{"formula": "La2Co3", "sg": "Cmce, no. 64", "xc": "r2SCAN", "net magnetization [Bohr magnetons per atom]": 0.00}
{"formula": "CaPd6Bi", "sg": "P4/mmm, no. 123", "xc": "r2SCAN", "imaginary dielectric function ε_2 (interband only) at 0.5 eV": 28, "imaginary dielectric function ε_2 (interband only) at 0.75 eV": 33, "imaginary dielectric function ε_2 (interband only) at 1 eV": 29, "imaginary dielectric function ε_2 (interband only) at 1.25 eV": 31, "imaginary dielectric function ε_2 (interband only) at 1.5 eV": 41, "imaginary dielectric function ε_2 (interband only) at 2 eV": 23}